r2SCAN run on La2Cu3AuAs4 in C222, P substituting for As (site 3 of 3), 1 in 12 finished: substitution energy = -0.12 eV